Cs2H2Te in C2/c, +2% (010) biaxial strain, out-of-plane dimension fixed / DFT-HSE06 (remark: doubtful) / hole effective mass mh* harmonically averaged over directions: 2.459 mₑ
Mo2O2ICl7 in P1, 0.5 GPa / r2SCAN+rVV10 (remark: doubtful) / hole effective mass mh* harmonically averaged over directions: 2.741 mₑ
C14H6Mn2O6 in P-1, 6 GPa / r2SCAN+D3(BJ) (remark: doubtful) / hole effective mass mh* harmonically averaged over directions: 8.758 mₑ
Sr2SnTe3 in P-3m1 / DFT-r2SCAN / hole effective mass mh* harmonically averaged over directions: 0.524 mₑ / isotropic shear modulus μ (Hill approximation): 22.84 GPa / isotropic Young's modulus in the Voigt–Reuss–Hill (VRH) scheme: 56.91 GPa / elastic modulus C11: 65.12 GPa / elastic modulus C12: 17.91 GPa
CuAu-ordered In0.5Ga0.5P, biaxial ε∥ = +1.2%, (001) plane / DFT (LDA) / hole effective mass mh* harmonically averaged over directions: 0.138 mₑ
ordered ZnS0.5Se0.5 in Cm, +1% [100] uniaxial strain, lateral dimensions fixed / MS2 / hole effective mass mh* harmonically averaged over directions: 0.409 mₑ
C20H16Br2 in P-1, at 3 GPa / vdW-DF2 (remark: doubtful) / hole effective mass mh* harmonically averaged over directions: 2.650 mₑ
CaAl2S4 in I422 / DFT-HSE06 (remark: doubtful) / hole effective mass mh* harmonically averaged over directions: 1.041 mₑ
Sr2LuBiO6 in C2/m / DFT-PBEsol (remark: doubtful) / hole effective mass mh* harmonically averaged over directions: 1.316 mₑ
K2GeI4 in I4/mmm / DFT-r2SCAN / hole effective mass mh* harmonically averaged over directions: 0.115 mₑ / isotropic shear modulus μ (Hill approximation): 6.70 GPa / isotropic Young's modulus in the Voigt–Reuss–Hill (VRH) scheme: 17.49 GPa / elastic modulus C11: 35.80 GPa / elastic modulus C12: 3.77 GPa
TeO2 in C2/c / DFT-PBEsol / hole effective mass mh* harmonically averaged over directions: 1.015 mₑ
CsAsO2 in P3121 / DFT-r2SCAN / hole effective mass mh* harmonically averaged over directions: 0.782 mₑ
Al8PAs3Sb4 in C2, +1.5% uniaxial strain parallel to [010] / optB88-vdW / hole effective mass mh* harmonically averaged over directions: 0.227 mₑ
C11H13ClN2O in P-1, +1% uniaxial strain parallel to [100] / r2SCAN+D3(BJ) (remark: doubtful) / hole effective mass mh* harmonically averaged over directions: 5.362 mₑ
TeSe3O in P1, +4.5% [010] uniaxial strain, lateral dimensions fixed / DFT-PBEsol (remark: doubtful) / hole effective mass mh* harmonically averaged over directions: 0.810 mₑ
Cs4SnO4 in C2/m / DFT-r2SCAN (remark: doubtful) / hole effective mass mh* harmonically averaged over directions: 3.036 mₑ
CsLi3Ta4O12 in Im-3 / vdW-DF-cx / hole effective mass mh* harmonically averaged over directions: 0.925 mₑ
AuNa2AsS4 in Pmn21 / TASK / hole effective mass mh* harmonically averaged over directions: 1.157 mₑ
ordered Mo0.25W0.75S2 in Imm2, -1.5% [100] uniaxial strain, lateral dimensions fixed / r2SCAN+D3(BJ) / hole effective mass mh* harmonically averaged over directions: 0.691 mₑ / E_strain: 3.442 meV per atom / uniaxial normal stress (compression negative): -4.008 GPa
C20H14N4 in P-1, 3 GPa / r2SCAN+D3(BJ)-ATM / hole effective mass mh* harmonically averaged over directions: 1.589 mₑ
Na2PtC6N6 in P-31m, biaxial ε∥ = +0.5%, (0001) plane / DFT-HSE06 (remark: doubtful) / hole effective mass mh* harmonically averaged over directions: 3.974 mₑ
CsRbI2O6 in Pm / LMBJ / hole effective mass mh* harmonically averaged over directions: 1.015 mₑ
SrHOF in P63mc, applied [1-100]–[11-20] shear of +4.5% / MVS (remark: doubtful) / hole effective mass mh* harmonically averaged over directions: 7.547 mₑ
Rb2Zn3Cd5P2As4 in Fmm2 / DFT-r2SCAN / hole effective mass mh* harmonically averaged over directions: 0.277 mₑ